| Crystal | Symmetry | System | Method | Remark | Slope of the formation energy with tensile biaxial strain in the (001) plane (charge -3, Fermi level at the valence band top) [meV/%] | Slope of the formation energy with tensile strain under uniaxial stress along [100] (charge -3, Fermi level at the valence band top) [meV/%] |
|---|---|---|---|---|---|---|
| HfO2 | Pca2_1, #29 | complex of Hf-site Sr and Hf-site Ti, lowest formation energy configuration for each q | DD-r²SCAN | the pair may not be bound; the supercell may bias an open shell's anisotropy; not checked against measurements | -266 | -31 |